Simulation summary

Pb3SiS8 (R-3m), +1.6% biaxial strain in the (0001) plane | r²SCAN+rVV10 | density of states within about 0.4 eV of the Fermi energy: 0.232 states/eV per atom
AlInAsSb (#160), uniaxially strained by -0.5% along [0001] | PBE | V/N: 29.8 A^3/atom
WSnO5 (#107) | PBE | lowest optical-branch frequency at the BZ center (negative for an imaginary mode): -154.7 1/cm
nickel subsulphide (Ni3S2) (#155), uniaxially strained by -2.4% along [11-20] | WC | density of states within about 0.2 eV of the Fermi energy: 0.381 states/eV per atom | E_strained − E_unstrained: 3.896 meV/atom | σ (uniaxial, tension positive): -3.936 GPa
NiHfGe (#216), -1% (001) biaxial strain | PBEsol | lowest optical-branch frequency at the BZ center (negative for an imaginary mode): 195.6 1/cm
Ni9PtFe2 (#123) | LDA | a: 3.498 Å | lattice parameter c: 10.42 Å | ρ: 10.87 g/cc | average nearest-neighbour interatomic distance: 2.427 Å
VSr3O5 (#140) | PBE+U | E_form: -2.94 eV per atom
ScBN2 (C2/m) | LDA | density of states within about 0.2 eV of the Fermi energy: 0.136 states/eV per atom
GaInSb2 (#156), [11-20]–[1-100] shear strain: +1.5% | PET-MAD-S 1.6 (machine-learned potential) | E_strained − E_unstrained: 0.551 meV/atom | shear component of the stress tensor: 0.372 GPa
bilayer Ruddlesden-Popper Mo2Sr3O7, +2% (001) biaxial strain | PBE | lattice strain Δd/d_0 of the (001) planes: -1.381 %
Sn2PbBaO6 (#123) | PET-OMAD-S (machine-learned potential) | V/N: 13.8 A^3/atom
w-boron nitride (#186) | GW (G₀W₀@PBE) | theoretical E_gap: 6.82 eV [lab value: BN (hexagonal, P63/mmc): band gap = 5.95 eV]
H2CdGeO4 (Pm), +0.5% biaxial strain in the (001) plane | PBEsol | V/N: 9.0 A^3/atom
MnCrCl6 (#146) | LDA | V/N: 19.4 A^3/atom
Na2FeCdAs2 (P-4m2), spins ferromagnetic | r2SCAN | density of states within about 0.4 eV of the Fermi energy: 0.372 states/eV per atom | degree of spin polarisation around E_F: -65.63 % | maximum site-projected spin moment: 3.287 μ_B
Mg5ZnS6 (Cmmm) | r2SCAN | E_form: -1.51 eV per atom
Cu3MoTi2 (#156) | PBEsol (remark: doubtful: it includes the strain energy of another functional's geometry) | E_form: 0.18 eV per atom
PdCo (#187) | PBE | V/N: 13.5 A^3/atom
TiVI6 (P-31m), +1% uniaxial strain along [0001] | PBE+D3(BJ) | density of states within about 0.2 eV of the Fermi energy: 0.530 states/eV per atom | degree of spin polarisation around E_F: 52.68 % | maximum site-projected spin moment: 2.145 μ_B | E_strained − E_unstrained: 0.495 meV/atom | σ (uniaxial, tension positive): 0.478 GPa
SnZn4SiO8 (#82) | PBEsol | elastic stiffness constant C33: 147.4 GPa | elastic stiffness constant C44: 43.03 GPa | isotropic Poisson ratio (VRH): 0.377 | longitudinal wave velocity of the polycrystalline aggregate: 5.528 km/s | isotropic aggregate V_S: 2.461 km/s | Debye characteristic temperature from elastic data: 358.0 K
Ge2Si (#12), +1% (010) biaxial strain | HSE06@PBE | theoretical E_gap: 0.83 eV
rhombohedral perovskite caesium germanium chloride, uniaxially strained by +0.75% along [1-100] | GW (G₀W₀@LDA) | theoretical E_gap: 3.74 eV
Ti2Si3C5 (P3m1), +0.8% uniaxial strain along [1-100] | PBE (remark: doubtful) | direction-averaged hole mass m_h (harmonic mean): 0.707 m_e
MnFe2PtPd8 (Pmm2), on the lattice of MnFe2PtNi8 | PBEsol | magnetic moment: 1.00 Bohr magnetons per atom